Calculated properties

## loss of one H atom from adsorbed CH3OH to the Mo(110) surface, leaving CH2OH* and H*, at a CH2CHCHCH2 precoverage of 1.8 per nm², 1.12 nm² cell
r2SCAN+rVV10//rev-vdW-DF2 results
remark: the same calculation in rev-vdW-DF2 missed its lab check on clean surfaces' barriers; the layer has a lower arrangement that the search missed
forward barrier Ea,fwd, referenced to the adsorbed reactant: 0.78 eV
reverse barrier height, Eb,rev, from products at infinite separation on the surface: 1.67 eV
transition-state energy relative to that on the clean surface, both referenced to the gas phase: 0.20 eV